First-principles data

| Crystal | Symmetry | Method | Result |
|---|---|---|---|
| C9H11ClCu2O10 | Cmcm | r2SCAN+rVV10 | hole eff. mass (b direction) 13 m0; hole effective mass along the a axis 14 m0; hole effective mass along [001] 17 m0 |
| ScMgRuPt | F-43m | r2SCAN meta-GGA | volume-normalised absorption cross-section of a small spherical particle in water over 400–700 nm 21 μm²/μm³; volume-normalised absorption cross-section of a small spherical particle in water over 700–1350 nm 5.8 μm²/μm³ |